Simulation summary

AgThNTe (space group #129), gap: HSE06, wavelength: 795, thickness: 500 by r²SCAN with independent particles and HSE06's gap, at 795 nm -> n at 795 nm (for ħω < direct E_g) 3.20, birefringence Δn at 795 nm for a photon energy below the direct gap 0.095